DFT results

Calculations on a (131)-oriented Sm₂HfN₃ surface in C2/c with r²SCAN yield a r2SCAN-calculated energy of nondissociative adsorption of NH₃ of -0.82 eV. Calculations on GaTiV₂N₂ in P6₃/mmc with r²SCAN yield a bulk modulus of 189 GPa. Calculations on a (012)-oriented TiMoN₂ surface in Pmm2 with r²SCAN yield an E_surf of 2.90 J/m2. Calculations on SrSnSe2 in R-3m with r²SCAN+rVV10 yield a ρ of 5.19 g/cm^3, a ΔE vs. competing phases of 73 meV atom⁻¹ and an energy of cohesion of 4.05 eV/atom.